Within MACE-MPA-0 (machine-learned potential), orthorhombic Sc6FeAg2 intermetallic (space group Amm2) (+0.8% equibiaxial strain in (010)) (remark: doubtful) is found to have a strain energy per atom of 0.401 meV atom⁻¹ and an average in-plane stress (tensile positive) of 0.371 GPa. perovskite YScO3 (-3% strain along [001], no Poisson relaxation) was studied in PET-OMAD-S (machine-learned potential), where its strain energy per atom equals 9.874 meV atom⁻¹ and its uniaxial tensile stress (negative in compression) equals -8.876 GPa. Within PBEsol, tetragonal Hf2TiRu intermetallic (space group P4/mmm) (+1.5% equibiaxial strain in (001)) (remark: doubtful) is found to have a strain energy per atom of 4.832 meV atom⁻¹. Within r2SCAN, In3S4 (space group Cmmm) (-3% uniaxial strain along [010], other dimensions held) (remark: doubtful) is found to have a strain energy per atom of 8.593 meV atom⁻¹. Within SevenNet-l3i5 (machine-learned potential), zinc-blende BeS (space group F-43m) (+2% biaxial strain in the (001) plane, other dimensions held) is found to have a strain energy per atom of 7.286 meV atom⁻¹ and an average in-plane stress (tensile positive) of 3.928 GPa. Within MACE-MPA-0 (machine-learned potential), hexagonal ZrAu2Al intermetallic (space group P63/mmc) (-2.4% (0001) biaxial strain, out-of-plane dimension fixed) is found to have a strain energy per atom of 23.58 meV atom⁻¹ and an average in-plane stress (tensile positive) of -9.071 GPa. Within PET-MAD-S 1.6 (machine-learned potential), orthorhombic yttrium gallium oxide Y3GaO6 (space group Cmc21) (+2% (001) biaxial strain, out-of-plane dimension fixed) is found to have a strain energy per atom of 10.11 meV atom⁻¹ and an average in-plane stress (tensile positive) of 5.774 GPa. Within PBEsol, monoclinic Ba2ZnAsBi (space group P21/m) (-3% (010) biaxial strain, out-of-plane dimension fixed) is found to have a strain energy per atom of 12.98 meV atom⁻¹ and an average in-plane stress (tensile positive) of -2.026 GPa. Within CHGNet 0.3.0 (machine-learned potential), AlB2-type HfB2 (space group P6/mmm) (+3% uniaxial strain along [0001]) is found to have a strain energy per atom of 6.262 meV atom⁻¹ and a uniaxial tensile stress (negative in compression) of 6.358 GPa. trigonal Mo2SSe3 (space group P3m1) (+3% (0001) biaxial strain, out-of-plane dimension fixed) was studied in r2SCAN+D3(BJ), where its strain energy per atom equals 25.02 meV atom⁻¹ and its average in-plane stress (tensile positive) equals 6.573 GPa. Within r2SCAN, monoclinic cesium rhodium fluoride Cs3RhF6 (space group C2/m) (uniaxial strain ε = -1% along [010]) is found to have a strain energy per atom of 0.229 meV atom⁻¹ and a uniaxial tensile stress (negative in compression) of -0.242 GPa. Within HSE06, cubic Mg6SnSiNF (space group F-43m) (uniaxial strain ε = -1.6% along [111]) is found to have a strain energy per atom of 1.556 meV atom⁻¹ and a uniaxial tensile stress (negative in compression) of -1.938 GPa. trigonal RhC6N6H3 (space group P-31m) (-2.4% equibiaxial strain in (0001)) was studied in PBEsol, where its strain energy per atom equals 1.024 meV atom⁻¹ and its average in-plane stress (tensile positive) equals -0.404 GPa. Within PET-OMat-S (machine-learned potential), orthorhombic TaMoRh8 intermetallic (space group Cmmm) (-2% equibiaxial strain in (001)) is found to have a strain energy per atom of 12.65 meV atom⁻¹ and an average in-plane stress (tensile positive) of -7.165 GPa. monoclinic C2H8FN4O4P (space group Cc) (uniaxial strain ε = -1% along [001]) was studied in rVV10, where its strain energy per atom equals 0.050 meV atom⁻¹ and its uniaxial tensile stress (negative in compression) equals -0.152 GPa. Within PBEsol, Ir5CoAl4 (space group P4/mmm) (+0.5% biaxial strain in the (001) plane) is found to have a strain energy per atom of 0.587 meV atom⁻¹ and an average in-plane stress (tensile positive) of 1.600 GPa. Within PET-OMat-S (machine-learned potential), V2PdSi2 (space group P4/mbm) (-2.25% biaxial strain in the (001) plane, other dimensions held) is found to have a strain energy per atom of 18.81 meV atom⁻¹ and an average in-plane stress (tensile positive) of -10.47 GPa. Within vdW-DF, delafossite LaCuO2 (-1.5% equibiaxial strain in (11-20)) is found to have a strain energy per atom of 4.676 meV atom⁻¹ and an average in-plane stress (tensile positive) of -2.628 GPa. monoclinic titanium cobalt platinum silicide Ti3Co2PtSi3 (space group Cm) (uniaxial strain ε = +3% along [001]) was studied in CHGNet 0.3.0 (machine-learned potential), where its strain energy per atom equals 3.524 meV atom⁻¹ and its uniaxial tensile stress (negative in compression) equals 2.540 GPa. monoclinic AlNbO4 (space group C2/m) (+1.5% uniaxial strain along [010], other dimensions held) was studied in PBEsol, where its strain energy per atom equals 2.733 meV atom⁻¹ and its uniaxial tensile stress (negative in compression) equals 4.881 GPa. Within PET-MAD-S 1.6 (machine-learned potential), tetragonal NaClF (space group I4/mmm) (+1.6% equibiaxial strain in (110)) is found to have a strain energy per atom of 1.552 meV atom⁻¹ and an average in-plane stress (tensile positive) of 0.865 GPa. CrMoCN (space group P3m1) (-2% biaxial strain in the (0001) plane) was studied in SevenNet-l3i5 (machine-learned potential), where its strain energy per atom equals 16.77 meV atom⁻¹ and its average in-plane stress (tensile positive) equals -14.36 GPa. Within MACE-MPA-0 (machine-learned potential), Ta3W2Mo3 (space group Pmmm) (+2% biaxial strain in the (001) plane, other dimensions held) is found to have a strain energy per atom of 27.05 meV atom⁻¹ and an average in-plane stress (tensile positive) of 12.28 GPa. monoclinic molybdenum arsenide MoAs2 (space group C2/m) (+3.6% equibiaxial strain in (001)) was studied in PET-OMAD-S (machine-learned potential), where its strain energy per atom equals 29.66 meV atom⁻¹ and its average in-plane stress (tensile positive) equals 7.546 GPa.